1. rutile GeO2, As(Ge)-H(i) pair, charge +1, spin 1/2, about C1 symmetry, nucleus: Ge with 6 O at 1.85 to 1.91 Å, 3.41 Å from the atom with the most spin: DD-PBE0 on HSE06 geometries (remark: this charge is never the stable one; the isotropic part lacks core polarization) isotropic ⁷³Ge hyperfine coupling a -15.3 MHz, axial ⁷³Ge hyperfine coupling b (A∥ = a + 2b) -0.38 MHz